{"formula": "3R-WSe2", "xc": "PET-OMat-S+D3(BJ) (machine-learned potential)", "relative energy vs. the 2H polytype [meV/atom]": 2.35}